orthorhombic Au$_{2}$HgTe$_{2}$ in #59 by DFT-PBEsol → volume 24.8 Å³ per atom
monoclinic Bi$_{2}$OSe$_{2}$ in #12 by r2SCAN+D3(BJ) → density 7.768 g/cm³, mean distance to the nearest neighbour 2.476 Å, lattice constant a 11.41 Å, lattice constant b 4.194 Å, lattice constant c 10.85 Å, β of the conventional cell 102.9 °